compound & system & method & remark & result \\
\hline
NF$_{3}$ on F-terminated monoclinic ZrO$_{2}$(-111), 18.0 F per nm² & not dissociated, surface concentration 0.75E14 cm-2 & r²SCAN+rVV10 & not checked against measurements; the surface is metastable, as it has a lower form & E$_{slab}$+ads − E$_{slab}$ − E$_{ads}$,free -0.34 eV \\
NiF$_{2}$ on Ni-terminated δ-Ni$_{2}$Si(100), axes b < a < c & - & optB88-vdW//rev-vdW-DF2 & the same calculation in rev-vdW-DF2 missed its lab check; a pose with a barely broken bond is lower; some starts fell apart, so it may be short-lived & chemisorption or physisorption energy (negative if bound) -2.86 eV; formation energy w.r.t. Ni(s) + HF(g) + H$_{2}$(g) -0.49 eV \\
MeSO3H adsorbed on bare Ru(0001) & not dissociated, surface concentration 0.99E14 cm-2 & r²SCAN+rVV10 & this method missed its lab check; at best metastable, as a reacted form is lower in r2SCAN+rVV10 & E$_{slab}$+ads − E$_{slab}$ − E$_{ads}$,free -1.14 eV \\
EtSH adsorbed on fluorinated rutile TiO2(110), with 5.2 terminal F and 5.2 bridging F per nm² & not dissociated, surface concentration 0.87E14 cm-2 & r²SCAN+rVV10 & not checked against measurements; depends on the slab's thickness; the surface is metastable, as it has a lower form & E$_{slab}$+ads − E$_{slab}$ − E$_{ads}$,free -0.45 eV \\
SiH3(NEt2) adsorbed on bare monoclinic HfO2(-111) & not dissociated, surface concentration 0.76E14 cm-2 & rev-vdW-DF2//r²SCAN+rVV10 & not checked against measurements & E$_{slab}$+ads − E$_{slab}$ − E$_{ads}$,free -1.45 eV \\
SiMe2(NMe2)2 adsorbed on bare bixbyite In2O3(111) & not dissociated, surface concentration 0.56E14 cm-2 & r²SCAN+rVV10 & not checked against measurements & E$_{slab}$+ads − E$_{slab}$ − E$_{ads}$,free -1.86 eV \\
SiCl$_{4}$ on GaN(10-10) with full OH coverage of the top Ga atoms and full H coverage of the top N atoms (one per atom) & not dissociated, surface concentration 1.01E14 cm-2 & rev-vdW-DF2//r²SCAN+rVV10 & not checked against measurements; at best metastable, as a reacted form is lower in r2SCAN+rVV10 & E$_{slab}$+ads − E$_{slab}$ − E$_{ads}$,free -0.53 eV \\
atomic Br on OH-terminated amorphous Al$_{2}$O$_{3}$ (7.2 OH nm⁻²) & coverage of 0.90 nm⁻² & rev-vdW-DF2//r²SCAN+rVV10 & not checked against measurements; one small patch, and a learned potential made the glass; the surface is metastable, as it has a lower form & E$_{slab}$+ads − E$_{slab}$ − E$_{ads}$,free -1.06 eV; adsorption energy using one-half the total energy of free Br$_{2}$ as the zero 0.18 eV \\
NH2 adsorbed on α-cristobalite SiO2(101) with 4.9 single silanols per nm² & coverage 0.61 per nm², intact & r²SCAN+rVV10 & this method missed its lab check & E$_{slab}$+ads − E$_{slab}$ − E$_{ads}$,free -0.59 eV \\
WOCl$_{4}$ adsorbed on silicon (100)-(2×1) terminated with one Cl per dimer atom & not dissociated, surface concentration 0.85E14 cm-2 & r²SCAN+rVV10 & not checked against measurements & E$_{slab}$+ads − E$_{slab}$ − E$_{ads}$,free -0.46 eV \\
HfCp2Me2 adsorbed on bare TiN(100) & not dissociated, surface concentration 0.86E14 cm-2 & rev-vdW-DF2 & the same calculation in r2SCAN+rVV10 missed its lab check; the program warned about an electronic state & E$_{slab}$+ads − E$_{slab}$ − E$_{ads}$,free -0.81 eV \\
N2 adsorbed on Al/Ni-terminated NiAl(110) & - & RPBE//rev-vdW-DF2 & the same calculation in rev-vdW-DF2 missed its lab check & chemisorption or physisorption energy (negative if bound) 0.22 eV; formation energy relative to NH$_{3}$(g) and H$_{2}$(g) 1.83 eV \\
MoO$_{2}$I$_{2}$ adsorbed on the Si-terminated Mo$_{3}$Si(110) surface & - & RPBE//rev-vdW-DF2 & the same calculation in rev-vdW-DF2 missed its lab check & chemisorption or physisorption energy (negative if bound) -1.78 eV; formation energy (reference phases: Mo(s), HI(g), H$_{2}$O(g), H$_{2}$(g)) -2.61 eV \\
CH3CCH adsorbed on Si-terminated CoSi2(111) & - & optB88-vdW//rev-vdW-DF2 & the same calculation in rev-vdW-DF2 missed its lab check & chemisorption or physisorption energy (negative if bound) -2.28 eV; formation energy relative to CH$_{4}$(g) and H$_{2}$(g) 2.49 eV \\
H atom adsorbed on bare GaP(110) & coverage of 0.80 nm⁻² & RPBE-D3//r²SCAN+rVV10 & the same calculation in r2SCAN+rVV10 missed its lab check; the gap nearly closes, so it's sensitive to the cell and method & E$_{slab}$+ads − E$_{slab}$ − E$_{ads}$,free -1.66 eV; adsorption energy using one-half the total energy of free H$_{2}$ as the zero 0.62 eV \\
ZrCp(NMe2)3 adsorbed on β-Si3N4(0001) with 6.0 OH and 6.0 NH per nm² & not dissociated, surface concentration 0.67E14 cm-2 & RPBE-D3//r²SCAN+rVV10 & not checked against measurements; the surface is metastable, as it has a lower form; at best metastable, as a reacted form is lower in r2SCAN+rVV10 & E$_{slab}$+ads − E$_{slab}$ − E$_{ads}$,free -0.63 eV \\
Ga(NMe2)3 adsorbed on hydroxylated β-Ga2O3(010), with 5.8 terminal OH and 5.8 bridging OH per nm² & not dissociated, surface concentration 0.73E14 cm-2 & rev-vdW-DF2//r²SCAN+rVV10 & not checked against measurements; counts from the monomer, though the vapour can be largely dimers; at best metastable, as a reacted form is lower in r2SCAN+rVV10 & E$_{slab}$+ads − E$_{slab}$ − E$_{ads}$,free -1.63 eV \\
NH$_{3}$/Cl/Si$_{0.5}$Ge$_{0.5}$(100)-(2×1) with 1 ML Cl, i.e. one Cl per surface dimer atom & not dissociated, surface concentration 0.82E14 cm-2 & HSE06-D3//r²SCAN+rVV10 & not checked against measurements; one random arrangement of the alloy & E$_{slab}$+ads − E$_{slab}$ − E$_{ads}$,free -0.51 eV \\
BCl$_{3}$ on 1 ML OH-capped 4H-SiC(0001) (one OH atop each top Si) & not dissociated, surface concentration 1.02E14 cm-2 & rev-vdW-DF2//r²SCAN+rVV10 & not checked against measurements; an idealized termination & E$_{slab}$+ads − E$_{slab}$ − E$_{ads}$,free -0.31 eV \\
CH$_{4}$ on an otherwise clean Ir(111) surface & not dissociated, surface concentration 0.98E14 cm-2 & r²SCAN+rVV10 & this method missed its lab check & E$_{slab}$+ads − E$_{slab}$ − E$_{ads}$,free -0.19 eV \\
H$_{2}$O adsorbed on monolayer MoS$_{2}$ (freestanding) & not dissociated, surface concentration 0.72E14 cm-2 & RPA+rSE@PBEsol//r²SCAN+rVV10 & not checked against measurements; probably bound too strongly, as single excitations are large & E$_{slab}$+ads − E$_{slab}$ − E$_{ads}$,free -0.14 eV \\
SiBr3CH3 adsorbed on Mo(110) & - & RPBE//rev-vdW-DF2 & the same calculation in rev-vdW-DF2 missed its lab check & chemisorption or physisorption energy (negative if bound) 0.31 eV; formation energy referenced to gas-phase CH$_{4}$, SiH$_{4}$, HBr and H$_{2}$ -1.55 eV \\
RuCp2 adsorbed on Ge(100)-(2×1), with one H on each dimer atom & coverage 0.78 per nm², intact & rev-vdW-DF2//r²SCAN+rVV10 & not checked against measurements & E$_{slab}$+ads − E$_{slab}$ − E$_{ads}$,free -0.50 eV \\
AlH(CH$_{3}$)$_{2}$ adsorbed on RhAl(110) exposing both Al and Rh atoms & - & rev-vdW-DF2 & this method missed its lab check; a bond is so stretched that an adsorbate may be little more than its pieces & chemisorption or physisorption energy (negative if bound) -2.43 eV; formation energy w.r.t. Al(s) + CH$_{4}$(g) + H$_{2}$(g) -0.64 eV \\